Simulation summary

## NaLaZr2O6 in P4/mmm
MACE-MPA-0 (machine-learned potential) results
elastic constant C44: 46.95 GPa
Poisson's ratio (Hill average): 0.317
longitudinal speed of sound in a polycrystal: 7.130 km/s
transverse speed of sound in a polycrystal: 3.690 km/s
elastic Debye temperature: 505.8 K